Calculated properties

According to r2SCAN, GeSSe (I212121) has an average volume per atom of 26 Å³ per atom. According to r2SCAN+rVV10, GeAs₂Te₄ (R3̄m) has an average volume per atom of 28 Å³ per atom. At the MS-B86bl level, CrRh5 (P4/mmm) shows a mean density of states in a window of roughly ±0.2 eV centred on EF of 1.050 states/eV per atom. At the rMS-RPBEl level, FeWO4Cl (Pmmn) (spins up-up-down-down) shows a maximum spin magnetic moment on a single atom of 4.043 μ_B and an energy difference E − E(ferromagnetic start) of -8.654 meV per Fe atom. According to LDA, Ir₂GaB₂ (I4/mmm) has an average volume per atom of 11 Å³ per atom. According to r2SCAN+D3(BJ), C4H12F4O2Te2Sn2 (P-1) has an average volume per atom of 12 Å³ per atom. According to r2SCAN, Cs2AlGaC4O12 (P-1) (+2% uniaxial strain along [100]) has a cell length a of 4.849 Å, a lattice parameter b of 7.337 Å, a lattice parameter c of 8.220 Å, a crystallographic density Dx of 3.700 g/cc, a mean nearest-neighbor separation of 1.525 Å and a shortest Cs–neighbor distance in the first coordination shell of 2.998 Å. According to PBEsol, BaTiS₄ (C2/c) ((100) biaxial strain, ε = -2%) has an orientationally averaged effective hole mass (harmonic average) of 0.984 m_e, a strain energy of 5.366 meV atom⁻¹ and a mean in-plane stress (negative in compression) of -1.569 GPa.